ωB97M-V/SMD//B3LYP-D4 with no outer waters gives the aqueous species MoCl2(OH)3(H2O)⁻ (distorted octahedral, triplet) a Mo partial atomic charge (IAO) of 1.52 e, an average net charge per Cl ligand from IAO population analysis of -0.62 e, a ⟨q_IAO⟩ of the OH ligands of -0.47 e, a q_IAO(H2O ligand) of 0.13 e, an IAO charge on the most positive H of 0.428 e and a Mo spin population of 1.88.
ωB97M-V/SMD//B3LYP-D4 with no outer waters predicts that the neutral complex [MoO2(C3H3O4)2(H2O)] in water (distorted octahedral, singlet, ligand bound by 3 carboxyl O, protonated at carboxyl O ×2; ligand, in any protonation state: malonate) has a Mo partial atomic charge (IAO) of 1.87 e, a mean intrinsic atomic orbital charge per malonate ligand of -0.44 e, a q_IAO(H2O ligand) of 0.09 e, a ⟨q_IAO(O_oxo)⟩ of -0.54 e and an IAO charge on the most positive H of 0.444 e.
ωB97M-V/SMD//B3LYP-D4 with no outer waters predicts that aqueous [MoO3(OH)]⁻ (tetrahedral, singlet) has a Mo partial atomic charge (IAO) of 1.88 e, a ⟨q_IAO(O_oxo)⟩ of -0.81 e, a q_IAO(OH ligand) of -0.45 e and an IAO charge on the most positive H of 0.415 e.
ωB97M-V/SMD//B3LYP-D4 with no outer waters gives the aqueous species MoO3F(H2O)⁻ (distorted trigonal bipyramidal, singlet) a Mo partial atomic charge (IAO) of 1.89 e, an IAO partial charge on coordinated F of -0.60 e, a ⟨q_IAO(O_oxo)⟩ of -0.79 e, a q_IAO(H2O ligand) of 0.07 e and an IAO charge on the most positive H of 0.420 e.